PBEsol, harmonic predicts that ThTc2Si2 (I4/mmm) (element: Tc) has a root-mean-square displacement of Tc along one axis at 298 K by PBEsol of 0.077 Å.